Simulation summary

At the PBEsol level, C_N (site 2 of 6) in ScGa5N6 in P3m1 (1 in 18) shows a total spin moment per cell of 1 Bohr magnetons and a largest local spin magnetic moment μ_spin of 0.328 Bohr magnetons.
According to LDA, neutral V_Cl (2-fold site) in KMnCl3 in I4/mcm (30-atom cell) (remark: doubtful) has a total spin moment per cell of 0.000 Bohr magnetons and a largest local spin magnetic moment μ_spin of 4.175 Bohr magnetons.
At the r2SCAN+rVV10 level, Na_Li (site 2 of 2) in Li6CoO4 in P4_2/nmc (1 in 24) shows a total spin moment per cell of 12 Bohr magnetons and a largest local spin magnetic moment μ_spin of 2.476 Bohr magnetons.
According to BLYP, Zr substituting for Cu in Cu2ZnSnSe4 in I-42m (1 in 10) (remark: doubtful) has a total spin moment per cell of 0.345 Bohr magnetons and a largest local spin magnetic moment μ_spin of 0.089 Bohr magnetons.
At the r2SCAN level, neutral V_Cl in double perovskite Cs2NaFeCl6 (30-atom cell) shows a total spin moment per cell of 14 Bohr magnetons and a largest local spin magnetic moment μ_spin of 4.017 Bohr magnetons.
At the LDA level, Nb_Zr in Tl2ZrBr6 in R-3 (1 in 4) shows a total spin moment per cell of 0.996 Bohr magnetons and a largest local spin magnetic moment μ_spin of 0.676 Bohr magnetons.
At the r2SCAN level, neutral Ga_P (site 4 of 4) in Ga7AlP4As4 in R3m (48-atom cell) (remark: doubtful: the moment doesn't fit the electron count, so bands are partly filled on this k-mesh) shows a total spin moment per cell of 1 Bohr magnetons and a largest local spin magnetic moment μ_spin of 0.134 Bohr magnetons.
At the r2SCAN+rVV10 level, Ga_Mg in BaMg2FeH8 in P-3m1 (1 in 6) (remark: doubtful) shows a total spin moment per cell of 0.001 Bohr magnetons and a largest local spin magnetic moment μ_spin of 0.000 Bohr magnetons.
At the r2SCAN level, Ga_Pt (next to 4 Au and 8 Pt) in CrPt6Au in P4/mmm (1 in 24) (remark: doubtful) shows a total spin moment per cell of 10.53 Bohr magnetons.
At the r2SCAN level, neutral Nb_Y in YNbO4 in P2/c (24-atom cell) shows a total spin moment per cell of 2 Bohr magnetons and a largest local spin magnetic moment μ_spin of 0.628 Bohr magnetons.
At the PBEsol level, a neutral Y vacancy (site 2 of 3) in Y3Sc2InN6 in P4mm (48-atom cell) (remark: doubtful: the moment doesn't fit the electron count, so bands are partly filled on this k-mesh) shows a total spin moment per cell of 1.144 Bohr magnetons and a largest local spin magnetic moment μ_spin of 0.125 Bohr magnetons.
At the r2SCAN level, a neutral Cr-on-Al antisite (next to 12 Al) in CrAl7 in Fm-3m (32-atom cell) (remark: doubtful) shows a total spin moment per cell of 16.08 Bohr magnetons.
According to PBEsol, Ni_Co in CoAsO4 in Pnc2 (1 in 4) has a total spin moment per cell of 1.006 Bohr magnetons and a largest local spin magnetic moment μ_spin of 0.882 Bohr magnetons.
According to rev-vdW-DF2, La substituting for Zr in ZrGe2O6 in C2/c (1 in 4) has a total spin moment per cell of 1 Bohr magnetons and a largest local spin magnetic moment μ_spin of 0.204 Bohr magnetons.
At the PBEsol level, neutral V_O (4-fold site) in Cs2U2O7 in C2/m (33-atom cell) (remark: doubtful) shows a total spin moment per cell of 2 Bohr magnetons.
At the r2SCAN level, neutral V_Zn (site 3 of 6) in Zn6SSe2Te3 in Pm (24-atom cell) (remark: doubtful: the moment doesn't fit the electron count, so bands are partly filled on this k-mesh) shows a total spin moment per cell of 1.037 Bohr magnetons and a largest local spin magnetic moment μ_spin of 0.180 Bohr magnetons.
At the LDA level, neutral H_i in Rb4MnBr6 in R-3c (44-atom cell) shows a total spin moment per cell of 19 Bohr magnetons and a largest local spin magnetic moment μ_spin of 4.790 Bohr magnetons.
According to mTASK, neutral H_i in Rb2NaAlH6 in Fm-3m (40-atom cell) has a total spin moment per cell of 0.995 Bohr magnetons and a largest local spin magnetic moment μ_spin of 0.130 Bohr magnetons.
According to r2SCAN+rVV10, neutral V_In (site 1 of 4) in In4AlP2As3 in Cm (30-atom cell) (remark: doubtful: the moment doesn't fit the electron count, so bands are partly filled on this k-mesh) has a total spin moment per cell of 2.131 Bohr magnetons and a largest local spin magnetic moment μ_spin of 0.349 Bohr magnetons.
At the r2SCAN+rVV10 level, neutral V_In (next to 4 As) in In4NAs3 in P-4m2 (32-atom cell) (remark: doubtful) shows a total spin moment per cell of 0.108 Bohr magnetons and a largest local spin magnetic moment μ_spin of 0.013 Bohr magnetons.
According to HSE06, a neutral F interstitial in HfTiSe4 in Imma (24-atom cell) (remark: doubtful) has a total spin moment per cell of 0.250 Bohr magnetons and a largest local spin magnetic moment μ_spin of 0.068 Bohr magnetons.
At the PBEsol+D3(BJ) level, neutral V_Cs (next to 3 Br and 3 Cl) in Cs3ClBr2 in P-3m1 (24-atom cell) shows a total spin moment per cell of 0.995 Bohr magnetons and a largest local spin magnetic moment μ_spin of 0.106 Bohr magnetons.
According to PBEsol, Pb substituting for Al (site 3 of 7) in Al7P2AsSb4 in R3m (1 in 28) (remark: doubtful: the moment doesn't fit the electron count, so bands are partly filled on this k-mesh) has a total spin moment per cell of 0.549 Bohr magnetons and a largest local spin magnetic moment μ_spin of 0.056 Bohr magnetons.
According to vdW-DF2, K_Ba in BaPbSn2O6 in Pmm2 (1 in 4) (remark: doubtful) has a total spin moment per cell of 0.010 Bohr magnetons and a largest local spin magnetic moment μ_spin of 0.001 Bohr magnetons.
At the SCAN+rVV10 level, neutral V_Se (site 1 of 2) in RbCrSe2 in R3m (28-atom cell) shows a total spin moment per cell of 23 Bohr magnetons and a largest local spin magnetic moment μ_spin of 3.544 Bohr magnetons.
At the optPBE-vdW level, Br_O (site 3 of 3) in β-Li3PO4 (1 in 16) shows a total spin moment per cell of 1 Bohr magnetons and a largest local spin magnetic moment μ_spin of 0.267 Bohr magnetons.
According to PBEsol, Si substituting for O (6-fold site) in hexagonal La2O3 in P-3m1 (1 in 18) has a total spin moment per cell of 2 Bohr magnetons and a largest local spin magnetic moment μ_spin of 0.454 Bohr magnetons.
At the PBEsol level, C substituting for N (site 3 of 3) in PbN3Br in Pnma (1 in 24) shows a total spin moment per cell of 1 Bohr magnetons and a largest local spin magnetic moment μ_spin of 0.209 Bohr magnetons.
According to AK13, Hg substituting for Ag (site 2 of 2) in Sc3PdAg3O8 in C2/m (1 in 6) has a total spin moment per cell of 1 Bohr magnetons and a largest local spin magnetic moment μ_spin of 0.301 Bohr magnetons.
At the r2SCAN+rVV10 level, As_O (site 1 of 4) in Sr3Sn2O7 in Cmcm (1 in 28) shows a total spin moment per cell of 1 Bohr magnetons and a largest local spin magnetic moment μ_spin of 0.435 Bohr magnetons.
At the HISS level, As_O in delafossite CuAlO2 in R-3m (1 in 14) shows a total spin moment per cell of 1 Bohr magnetons.
At the LDA level, neutral V_Se (site 1 of 3) in Mo4S4Se3Te in Cm (24-atom cell) shows a total spin moment per cell of 0.000 Bohr magnetons and a largest local spin magnetic moment μ_spin of 0.000 Bohr magnetons.